Calculated properties

CF adsorbed on bare Rh(111), coverage 1.01 per nm², intact by r²SCAN+rVV10 -> d_min(C_ads-Rh_surf) 1.96 angstrom, largest-magnitude change in C-F bond length on adsorption (signed) 0.045 angstrom